DFT results

Task: estimate the rVV10 result for YSc2Al3N6 (space group P2/m, #10) (remark: doubtful: it includes the strain energy of another functional's geometry).
Answer: energy of mixing from YSc5N6 and YAl5N6 in the P2/m structure 132 meV/atom